Simulation summary

| compound | case | theory | remark | result |
|---|---|---|---|---|
| WO₃ with an amorphous structure | reaction W-O + HF → W-F + H-O of one molecule with one W-O bond, one bond chosen as representative, 1.94 Å long, coordination 6 O at the attacked W and 2 W at the leaving O, angle at that O 121° | r2SCAN+rVV10 | this method missed its lab check on reaction energies; a learned potential made the glass; its cells are open ones, with large voids; the search is unsure in glasses with a metal; the attacked bond doesn't fully break | energy of reaction from the separated gas molecule and glass, negative when energetically favored 0.22 eV |
| chlorinated α-Al₂O₃(0001) with 5.1 terminal Cl/nm² and 5.1 bridging OH/nm² | reaction O-H* + Ta(NMe2)5 → O-Ta(NMe2)4* + HNMe2 (first ligand exchange), A = 1.37 nm² per surface cell | RPBE//r2SCAN+rVV10 | not checked against measurements; other bonds change too | energy of reaction between isolated reactants and isolated products 1.38 eV; energy change from separated reactants to products still adsorbed on the surface 1.49 eV; desorption energy E_des (gaseous product) -0.11 eV |
| Ge(100)(2×1)-Br, one Br atop each dimer atom | etch step (*Ge)2GeBr2 + Br(g) → (*Ge)GeBr3 + *Ge• (Br• breaking the Ge-Ge back bond; once the site has reacted with 1 Br2), surface area of 1.28 nm² per cell | HSE06-D3(BJ)//r2SCAN+rVV10 | not checked against measurements; includes the strain of a crowded layer; one ligand starts as a bridge to another atom; other bonds change too; without the halogen atom's spin-orbit coupling | E(product) − E(separated reactants) -0.64 eV; best-site reaction energy, ΔEr, with the separated reactants as the zero of energy -1.46 eV |
| surface reaction CH₃CH₂OH_ads → CH₃CHOH_ads + H_ads on Ir(111) with 7.8 × 10¹⁴ cm⁻² of preadsorbed CO | in-plane cell area 1.03 nm² | RPBE//rev-vdW-DF2 | not checked against measurements; the layer rearranges into a higher form than its reference, and a lower one may exist | reaction energy with each species adsorbed separately 0.74 eV |
| the reaction CHNH2* → CHNH* + H* on Al-terminated Ni2Al3(10-11) | - | optB88-vdW//rev-vdW-DF2 | not checked against measurements | reaction energy with each species adsorbed separately -0.89 eV |
| reaction Hf(NH2)CpCl3* → Hf(NH2)CpCl2* + Cl* on Hf/N-terminated HfN(100) | - | optB88-vdW//rev-vdW-DF2 | this method puts whole depositions too far uphill | reaction energy with each species adsorbed separately -0.60 eV |
| the reaction Si(CH3)2(OC(CH3)(CHC(CH3)(O)))* → Si(CH3)(OC(CH3)(CHC(CH3)(O)))* + CH3* on Pt(111) | - | RPBE//rev-vdW-DF2 | not checked against measurements | reaction energy with each species adsorbed separately -0.49 eV |
| Al(N(CH₃)₂)(acac)* → Al(acac)* + N(CH₃)₂* on the Al/Ru-terminated RuAl(110) surface | acac: acetylacetonate | optB88-vdW//rev-vdW-DF2 | this method puts whole depositions too far uphill | reaction energy with each species adsorbed separately 0.64 eV |
| reaction HCOOH* → COOH* + H* on Rh(211) precovered with 1.7 hfac per nm² | 1.78 nm² cell, hfac: hexafluoroacetylacetonate | rev-vdW-DF2 | not checked against measurements; the layer has a lower arrangement that the search missed; the search may have missed a lower arrangement of the layer | reaction energy with each species adsorbed separately -0.65 eV |
| surface reaction Al(C₂H₅)₃* → Al(C₂H₅)₂* + C₂H₅* on θ-phase CuAl₂(101) (Al/Cu termination) | - | optB88-vdW//rev-vdW-DF2 | this method puts whole depositions too far uphill | reaction energy with each species adsorbed separately -0.31 eV |
| B/P co-doped amorphous silica (3 B and 2 P per 14 Si, Si₂₈B₆P₄O₇₅ supercell) | reaction P-O + CH3OH → P-OCH3 + H-O of one molecule with one P-O bond, arithmetic mean across 3 typical bonds | PBE0-D3(BJ) on r2SCAN+rVV10 geometries | the same calculation in r2SCAN+rVV10 missed its lab check on reaction energies; the glass is a bond-switching model | energy of reaction from the separated gas molecule and glass, negative when energetically favored 0.13 eV |
| (100)-oriented β-ZrF₄ surface | ligand transfer F* + SiFCl3 → Cl* + SiF2Cl2, which hands Cl to a top Zr atom (originally bonded to 6 F), surface area of 1.54 nm² per cell | rev-vdW-DF2//r2SCAN+rVV10 | not checked against measurements; the product has a lower form | E_rxn, isolated reactants to isolated products 0.13 eV; desorption energy of the product molecule 0.47 eV |
| reaction Rh(acac)3* → Rh(CH3C(O)CC(CH3)O)(acac)2* + H* on Al/Rh-terminated RhAl(110) | acac: acetylacetonate | RPBE//rev-vdW-DF2 | this method puts whole depositions too far uphill; the surface itself rearranges; close to its periodic image, so may depend on the cell's size | reaction energy with each species adsorbed separately -1.27 eV |
| LaAlO₃ with an amorphous structure | reaction Al-O + NH3 → Al-NH2 + H-O of one molecule with one Al-O bond, arithmetic mean across 3 typical bonds | PBE0-D3(BJ) on r2SCAN+rVV10 geometries | the same calculation in r2SCAN+rVV10 missed its lab check on reaction energies; a learned potential made the glass; the search is unsure in glasses with a metal; at some sites the attacked bond doesn't fully break; at some sites the search may have missed a lower form; at some sites it includes a lasting rearrangement of the glass | energy of reaction from the separated gas molecule and glass, negative when energetically favored 1.35 eV |
| elementary step CH₂NH₂* → CHNH₂* + H* on the Al/Cu-terminated η2-CuAl(001) surface, with cell axes ordered b < c < a | - | r2SCAN+rVV10//rev-vdW-DF2 | not checked against measurements | reaction energy with each species adsorbed separately 1.04 eV |
| otherwise clean pseudomorphic Si₀.₅Ge₀.₅(001)-2×1 on Si (−2.0% in-plane strain) | reaction In(CH3)2* → InCH3* + CH3* (decomposition of an adsorbed fragment; the group's CH3 moves to a surface Si atom that is three or more bonds from its site, and its In atom bonds to a surface Si atom that is two bonds from its site) at the two atoms of one dimer (Si-In(CH3)2 and Si-CH3), A = 2.36 nm² per surface cell | r2SCAN+rVV10 | not checked against measurements; a state with two lone dangling bonds may have a lower, spin-polarized form; one random arrangement of the alloy; the initial surface has a lower form | reaction energy (ΔE_rxn) -1.64 eV |
| *CH₃N(CH₃)CH₂CHNCH₂ → *CH₃N(CH₃)CH₂CHNCH + *H on NiAl(100) (Al-terminated) | - | r2SCAN+rVV10//rev-vdW-DF2 | not checked against measurements | reaction energy with each species adsorbed separately -0.09 eV |
| splitting of surface-bound AlH(CH₃)₂ into surface-bound Al(CH₃)₂ and H on the Al/Co-terminated (110) face of CoAl already carrying 6.6 CO adsorbates per square nanometer | in-plane cell area 0.91 nm² | optB88-vdW//rev-vdW-DF2 | this method puts whole depositions too far uphill | reaction energy with each species adsorbed separately -0.37 eV |
| amorphous SiO₂ (low density) | reaction Si-O + NH3 → Si-NH2 + H-O of one molecule with one Si-O bond, arithmetic mean across 3 typical bonds | rev-vdW-DF2 on r2SCAN+rVV10 geometries | the same calculation in r2SCAN+rVV10 missed its lab check on reaction energies; the glass is a bond-switching model | energy of reaction from the separated gas molecule and glass, negative when energetically favored 0.89 eV |
| the reaction PF2* → PF* + F* on Co/Si-terminated CoSi2(110) | - | rev-vdW-DF2 | not checked against measurements | reaction energy with each species adsorbed separately -0.56 eV |
| the reaction Al(N(CH3)2)(CH3)* → Al(CH3)* + N(CH3)2* on Al-terminated D023-ZrAl3(110) | - | r2SCAN+rVV10//rev-vdW-DF2 | this method puts whole depositions too far uphill | reaction energy with each species adsorbed separately -0.15 eV |
| fluorinated monoclinic HfO2(-111), with 18.3 F per nm² | ligand transfer F* + TiCl4 → Cl* + TiFCl3, which hands Cl to a top Hf atom (originally bonded to 5 F and 3 O), 1.31 nm² cell | RPBE//r2SCAN+rVV10 | not checked against measurements; the ligand ends on another atom; the starting site has a lower form; the surface is metastable, as it has a lower form | energy of the separated products relative to the most strongly bound state found -0.48 eV |
| SiHCl₃* → SiHCl₂* + Cl*, Ni/Si-terminated NiSi(111), 1.9 Me-amd nm⁻² precoverage | 1.54 nm² cell, Me-amd: N,N'-dimethylacetamidinate | r2SCAN+rVV10//rev-vdW-DF2 | not checked against measurements; the layer rearranges into a higher form than its reference, and a lower one may exist; the search may have missed a lower arrangement of the layer | reaction energy with each species adsorbed separately -1.04 eV |
| the reaction TiCpCl3* + SiI3* → TiCpCl2* + SiClI3* on Si/Ti-terminated Ti5Si3(0001) | - | r2SCAN+rVV10//rev-vdW-DF2 | this method puts whole depositions too far uphill; run without spin, with rev-vdW-DF2's change with spin added; the program warned about an electronic state; an adsorbate's ring lies on the surface, and has nearly left its metal; an adsorbed state has a lower form, perhaps behind a barrier; a pose with a barely broken bond is lower | reaction energy with each species adsorbed separately 1.16 eV |